crystal & space group & case & method & remark & result \\
\hline
CuZn & Pm-3m & in shear on (112) along [-1-11], other stresses relaxed & PBEsol & the same calculation in r2SCAN missed its lab check; so low a stress is rough, and there may be a later peak & theoretical shear strength at the first true-stress peak 0.41 GPa \\
the reaction Ta(CH3)3Cl2* → Ta(CH3)3Cl* + Cl* on Al-terminated Al3Ta(110) precovered with 17.9 Ta per nm² & - & 1.4 nm² cell & harmonic transition-state theory on optB88-vdW//rev-vdW-DF2 & the same calculation in rev-vdW-DF2 missed its lab check on clean surfaces' barriers; it may split as it lands; may be too fast, as any rise to the separated fragments isn't counted & log10 k$_{fwd}$ (s⁻¹) at 200 °C 10.0; log10 k$_{fwd}$ (s⁻¹) at 300 °C 10.4; log10 k$_{fwd}$ (s⁻¹) at 400 °C 10.8 \\
surface reaction HCO_ads → CH_ads + O_ads on Ti$_{5}$Si$_{3}$(0001), Si/Ti termination & - & - & rev-vdW-DF2 & this method missed its lab check; the program warned about an electronic state & energy barrier for the surface reaction from the adsorbed initial state 0.41 eV \\
reaction Al(N(CH3)2)I2* → Al(N(CH3)2)I* + I* on Al/Cu-terminated θ-CuAl2(101) & - & - & rev-vdW-DF2 & this method puts whole depositions too far uphill & reaction energy for separately adsorbed reactants and products -0.01 eV \\
tetragonal InAlP$_{2}$ & #115 & magnesium substituting for indium, chemical potentials referenced to the elemental phases & r2SCAN with HSE06 band edges & not checked against measurements & ΔH$_{f}$ (E$_{F}$ = E$_{VBM}$ + E$_{g}$/2) -0.35 eV; ground-state defect charge for E$_{F}$ − E$_{V}$ = E$_{g}$/2 -1 e \\
(101)-oriented alpha-cristobalite SiO$_{2}$ with a silanol number of 4.9 OH/nm2 (all single silanols) & - & reaction Ge-O-H* + LaCp3 → Ge-O-La(C5H5)2* + CpH (next cycle's ligand exchange; following O-H* + GeCl4 → O-GeCl3* + HCl and then O-GeCl3* + H2O → O-GeCl2(OH)* + HCl and then O-GeCl2(OH)* + H2O → O-GeCl(OH)2* + HCl and then O-GeCl(OH)2* + H2O → O-Ge(OH)3* + HCl; the grafted Ge is bonded to one O of the surface), slab area 1.63 nm² per cell & HSE06-D3(BJ)//r2SCAN+rVV10 with a ωB97M-V cluster correction & not checked against measurements & E$_{ads}$ before reaction (negative = bound) -1.55 eV; ΔE$_{rxn}$ (separated reactants → separated products) -0.50 eV; E(adsorbed products before desorption) − E(separated reactants) -1.27 eV; gaseous product desorption energy 0.77 eV \\
orthorhombic Si$_{2}$CN$_{4}$ & #41 & platinum substituting for silicon & r2SCAN with HSE06 band edges & not converged with the cell's size; spin-orbit coupling matters here, and is left out; less sure for a partly filled d or f shell; a charge may not be stable; the carriers may be the host's own; the host's gap may be too narrow & (+2/+1) defect level above the top of the valence band 0.06 eV; (+2/+1) defect level below the bottom of the conduction band 5.72 eV \\
β-Si$_{3}$N$_{4}$(0001) functionalized with 6.0 NH$_{2}$ and 6.0 NH per square nanometer & - & reaction Ta-N-H* + AlCl3 → Ta-N-AlCl2* + HCl (next cycle's ligand exchange; following N-H* + TaCl5 → N-TaCl4* + HCl and then N-TaCl4* + NH3 → N-TaCl3(NH2)* + HCl and then N-TaCl3(NH2)* + NH3 → N-TaCl2(NH2)2* + HCl and then N-TaCl2(NH2)2* + NH3 → N-TaCl(NH2)3* + HCl and then N-TaCl(NH2)3* + NH3 → N-Ta(NH2)4* + HCl; the grafted Ta is bonded to one NH of the surface), slab area 1.50 nm² per cell & HSE06-D3(BJ)//r2SCAN+rVV10 & not checked against measurements & E$_{ads}$ before reaction (negative = bound) -2.89 eV; ΔE$_{rxn}$ (separated reactants → separated products) -0.83 eV; energy of the separated products relative to the separated reactants for the best site identified -1.36 eV; E(adsorbed products before desorption) − E(separated reactants) -2.65 eV; gaseous product desorption energy 1.82 eV \\
gaseous Cu(acac)(NMe3) & - & name: (acetylacetonato)(trimethylamine)copper & binary-encounter-Bethe (BEB) theory on Hartree-Fock orbitals with an ωB97M-V threshold & not checked against measurements; its ionization threshold is unsure & total electron-impact ionization cross section at 50 eV 24.2 Å²; total electron-impact ionization cross section at 70 eV 26.7 Å²; total electron-impact ionization cross section at 100 eV 27.0 Å²; total electron-impact ionization cross section at 200 eV 22.9 Å²; total electron-impact ionization cross section at 500 eV 14.4 Å²; total electron-impact ionization cross section at 1000 eV 9.00 Å² \\
[Cr(NO$_{3}$)(H$_{2}$O)$_{5}$]2+ = [Cr(NO$_{3}$)(OH)(H$_{2}$O)$_{4}$]+ + H+ (aqueous) & - & ligand, in any protonation state: nitrate & r2SCAN-D4/SMD//B3LYP-D4 with 12 explicit outer waters & the same calculation in ωB97M-V/SMD missed its lab check; the method's mean absolute error on like measurements is 2.6 log units & −log₁₀ K$_{a}$ (T = 25 °C) -1.1 \\
Co & P63/mmc & step along [0001] on the (10-10) surface, unreconstructed, terrace ending in a close pair of planes, one layer high, from the vicinal (3-1-20) surface with terraces 6.1 Å wide, second lowest-energy edge termination in PBEsol, whose least coordinated atom is Co with 5 neighbours, mean over the Co atoms with 9 neighbours within 2.92 Å & PBEsol & - & displacement Δz from the ideal bulk site along the outward normal of the vicinal surface 0.00 Å; mean bond strain with respect to the bulk crystal -0.9 %; occupied d-band center relative to the Fermi level -2.08 eV; atomic moment μ$_{at}$ 1.69 μB \\
β-Ga$_{2}$O$_{3}$ & - & defect pair of sulfur substituting for oxygen and sulfur substituting for oxygen, charge +1, spin 1/2, on the O site with 3 Ga at a mean 1.91 Å and the O site with 3 Ga at a mean 1.91 Å, about Ci symmetry, nucleus: Ga with 3 O at 1.81 to 1.83 Å and 1 S at 2.22 Å, 2.22 Å from the atom with the most spin, mean of 2 alike & r2SCAN on HSE06 geometries & this charge is never the stable one & ⁶⁹Ga nuclear quadrupole coupling eQV_zz/h 23.7 MHz; Voronoi spin population of the atom -0.003 electrons \\
subsurface interstitial P under the Co/Si-terminated CoSi2(110) surface & - & 1.2 P atoms/nm², most stable site up to 2.15 Å deep & rev-vdW-DF2 & - & lowest of the three vibrational frequencies of P (host atoms fixed) 302 1/cm; frequency ν of the second stiffest of the three localized P modes with the host held fixed 313 1/cm; highest of the three P normal-mode frequencies in a rigid host 354 1/cm \\
InF3(01-12) & - & reaction In* + THF(g) → In(THF)* at a top In atom (originally bonded to 6 F), 1.17 nm² cell & ωB97M-V//r2SCAN+rVV10 & not checked against measurements & reaction energy of ligand uptake -1.04 eV \\
hydrogenated a-SiC containing 42 atom % H (Si$_{40}$C$_{44}$H$_{60}$ supercell) & - & reaction Si-C + H2S → Si-SH + H-C of one molecule with one Si-C bond, low-product bond of 1.89 Å, the attacked Si in 4-fold C coordination, the leaving C linked to 1 H and 3 Si at 84°, 113° and 116° to the bond & r2SCAN+rVV10 & this method missed its lab check on reaction energies; the glass is a bond-switching model & ΔG of reaction at 25 °C, 1 bar per gas -0.46 eV; ΔG of reaction at 400 °C, 1 bar per gas 0.16 eV; ΔG of reaction at 900 °C, 1 bar per gas 0.96 eV \\
second transition-state structure of Si-N bond rupture in aqueous Si(OH)$_{2}$F-NHSiH$_{3}$ (Si₃N₄ cluster) by HF with added HCl & - & 3 further explicit waters, etchant at 1 mol/L, its parts already together, associative path; at this point: Si-N breaks & ωB97M-V/SMD//B3LYP-D4 & - & WBI(Si–N_leaving) 0.09; IAO net charge q(Si) of the central atom 2.04 e; IAO partial charge of the leaving nitrogen atom -1.02 e \\
Al$_{2}$O$_{3}$/Al$_{0.25}$Ga$_{0.75}$N(0001) interface & - & O vacancy (charge +2; 2.7 Å into the amorphous Al2O3 from the interface at the Ga face (0001) of Al0.25Ga0.75N; nearest its centre are O at 1.5 Å, Al at 1.7 Å and Al at 1.9 Å) in a stack & PBEsol on HSE06 geometries & atoms' shifts narrowly missed their lab check; one small model of the interface; the glass has partly ordered & initial-state contribution to the defect-induced O 1s binding-energy shift of an atom 1.5 Å from the defect's center 2.50 eV; initial-state contribution to the defect-induced Al 2p binding-energy shift of an atom 1.7 Å from the defect's center 1.37 eV; initial-state contribution to the defect-induced Al 2p binding-energy shift of an atom 1.9 Å from the defect's center 0.91 eV; initial-state contribution to the defect-induced O 1s binding-energy shift of an atom 1.9 Å from the defect's center 1.87 eV; initial-state contribution to the defect-induced Al 2p binding-energy shift of an atom 2.1 Å from the defect's center 1.16 eV; initial-state contribution to the defect-induced O 1s binding-energy shift of an atom 2.1 Å from the defect's center 0.97 eV \\
c-In$_{2}$O$_{3}$ & - & osmium substituting for indium, charge +2, spin 3/2, on the In site with 6 O at a mean 2.18 Å, about S6 symmetry, nucleus: O with 1 Os at 1.97 Å and 3 In at 2.24 to 2.33 Å, 1.97 Å from the atom with the most spin, mean of 6 alike & DD-PBE0 on HSE06 geometries & - & ¹⁷O Fermi contact term -2.28 MHz; ¹⁷O dipolar hyperfine coupling T (A∥ = a$_{iso}$ + 2T) 3.13 MHz; quadrupolar coupling constant χ of oxygen-17 -3.59 MHz; Voronoi spin population of the atom 0.108 electrons \\
alpha-Al$_{2}$O$_{3}$ & - & interstitial rhodium, charge +1, spin 1, about S6 symmetry, nucleus: Al with 6 O at 1.82 to 2.09 Å and 1 Rh at 2.24 Å, 2.24 Å from the atom with the most spin, mean of 2 alike & HSE06 & the isotropic part lacks core polarization & smallest-magnitude principal value of the ²⁷Al hyperfine tensor -14.8 MHz; intermediate-magnitude principal value of the ²⁷Al hyperfine tensor -16.9 MHz; ²⁷Al principal hyperfine constant A$_{ii}$ (largest in magnitude) -16.9 MHz \\
amorphous ternary oxide containing indium and zinc in a mole ratio of 1 to 3 & - & O atom (bonded to 4 Zn; 3.71 Å from the defect) at interstitial H (charge -1; as H on metal; nearest metals Zn at 1.6 Å, Zn at 2.4 Å, Zn at 2.4 Å, Zn at 2.7 Å and Zn at 3.2 Å) & r2SCAN & such values missed their lab check; a learned potential made the glass; usually not the lowest form at this charge; includes a lasting rearrangement of the glass & ¹⁷O quadrupole coupling constant (C_Q) -2.20 MHz; EFG tensor asymmetry 0.79 \\
Si2N2O & Cmc21 & Al on Si's site next to Al on Si's site, charge +1, spin 3/2, about C1 symmetry, nucleus: Si with 1 O at 1.61 Å and 3 N at 1.71 to 1.74 Å, 1.74 Å from the atom with the most spin, mean of 2 alike & PBEsol on HSE06 geometries & not a gapped ground state in this method; the isotropic part lacks core polarization & isotropic hyperfine interaction with the ²⁹Si nucleus 6.88 MHz; axial spin-dipolar term b of the ²⁹Si A-tensor (A∥ = a$_{iso}$ + 2b) 0.15 MHz \\
monoclinic HfO$_{2}$($\bar{1}$11), hydroxylated with 2.3 nm⁻² terminal OH, 2.3 nm⁻² bridging OH and 2.3 nm⁻² H$_{2}$O & - & reaction O-H* + Zr(NMe2)4 → O-Zr(NMe2)3* + HNMe2 (first ligand exchange), periodic surface cell, 1.31 nm² & RPBE//r2SCAN+rVV10 & not checked against measurements; includes a rearrangement after desorption; other bonds change too & product desorption energy -0.70 eV \\
a bilayer of BiTeBr (Br-Bi-Te from the bottom) on BiTeBr (Te-Bi-Br from the bottom) in AbC AbC stacking & - & sites lettered from the bottom, anions in capitals & HSE06 on r2SCAN+rVV10 geometries & not checked against measurements & E$_{VBM}$ relative to the top-surface vacuum level, at k = Γ + 0.20(K − Γ) -6.130 eV; projected weight of the highest-energy valence band state on layer 1 from the bottom 50 %; projected weight of the highest-energy valence band state on layer 2 from the bottom 50 %; E$_{C}$(Γ) − E$_{vac}$,top -3.982 eV; CBM weight on layer 1 from the bottom 50 %; CBM weight on layer 2 from the bottom 50 % \\
clean Ti(0001) surface & - & surface Ti atom (bonded to 9 Ti, and to Cl of the adsorbate; 0.1 Å below the adsorbate-free surface's top heavy atom; one of 4 alike) beside reacted HfCl4 (split into Cl2Hf (on Ti) and 2 × Cl (on Ti)), at a coverage of 0.84/nm² & PBEsol ΔSCF on r2SCAN+rVV10 geometries & its lab check passed, but had no case like this; other products may be lower & Ti 2p3/2 core-level binding energy (CLBE, Fermi-level reference, aligned to one measured peak) 453.73 eV; binding energy offset of the titanium 2p3/2 photoemission peak from the substrate's own peak 0.00 eV \\
H-terminated 4H-SiC(000$\bar{1}$) (one H per top C atom) after adsorption of 1.0 HF per nm² & - & removal of one surface atom as SiF(g), 0.98 nm^2 surface supercell & r2SCAN+rVV10 & not checked against measurements; a rebuilt layer, which a real surface needn't reach; an upper bound; on the hexagonally stacked one of this polytype's two terraces & E$_{rem}$, lowest value among the sites found, any ligands sourced from the surface 9.10 eV \\
amorphous ternary oxide containing indium and zinc in a mole ratio of 1 to 2 & - & O atom (bonded to 4 In at 2.15 to 2.30 Å), sample 4, generated by quenching, no defect introduced & r2SCAN & such values missed their lab check; a learned potential made the glass; the sign means little, as η is near 1 & ¹⁷O quadrupole coupling constant (C_Q) -1.95 MHz; EFG tensor asymmetry 0.94 \\
gaseous Ta(CH2Ph)Cl4 & - & name: (benzyl)tetrachlorotantalum & binary-encounter-Bethe (BEB) theory on G0W0 levels//ωB97X-D3(BJ) & not checked against measurements & ⟨σ$_{ion}$ v⟩ for Maxwellian electrons at kT_e = 2 eV 9.1e-16 m³/s; ⟨σ$_{ion}$ v⟩ for Maxwellian electrons at kT_e = 3 eV 7.6e-15 m³/s; ⟨σ$_{ion}$ v⟩ for Maxwellian electrons at kT_e = 5 eV 5e-14 m³/s; ⟨σ$_{ion}$ v⟩ for Maxwellian electrons at kT_e = 10 eV 2.5e-13 m³/s \\
clean m-ZrO$_{2}$($\bar{1}$11) & - & C atom (bonded to 3 H and Ga; one of 2 alike) of intact adsorbed GaMe3, at a coverage of 0.75/nm² & r2SCAN on r2SCAN+rVV10 geometries & - & Q$_{Bader}$ of C (ground state) -0.46 e; C Bader charge (core-hole state, incl. hole charge) -1.25 e; adsorbate Bader electron gain in the core-hole state (overstates charge transfer) 0.15; full span of initial-state C 1s XPS shifts within the set of like atoms (highest − lowest) 0.10 eV \\
BCl$_{3}$ adsorbate on a clean GaP(110) substrate & - & molecular adsorption, coverage 0.80 nm⁻² & rev-vdW-DF2//r2SCAN+rVV10 & the same calculation in r2SCAN+rVV10 missed its lab check & E$_{ad}$ (negative values indicate attraction to the surface) -1.31 eV \\
amorphous ternary oxide containing gallium and zinc in a mole ratio of 5 to 1 & - & mean spectrum of 8 random O atoms, quenched, defect-free, sample ID 6, 1 eV broadening applied, energy calibrant: measured ZnO peak & r2SCAN with a full core hole & not checked against measurements; a learned potential made the glass & maximum cross section σ$_{max}$ of the sole O K-edge absorption peak 1.12 Mb \\
second intermediate in the aqueous cleavage of the Si-O bond of Si(OH)3-OH by water (helped by F⁻) & - & 3 further explicit waters, etchant at 1 mol/L, associative path; at this point: adduct & B3LYP-D4/C-PCM & - & Si(central)–O(leaving) bond length 1.975 Å \\
reaction Rh(CH2CHCHCH2)(Cp)* → Rh(CH2CHCHCH)(Cp)* + H* on Rh(111) precovered with 7.6 CO per nm² & - & cell cross-section 1.57 nm^2 & RPBE//rev-vdW-DF2 & only an estimate, as no saddle converged; it binds differently on the clean surface & transition-state destabilization relative to the clean surface, both energies referenced to the gas (positive = less stable) 1.78 eV \\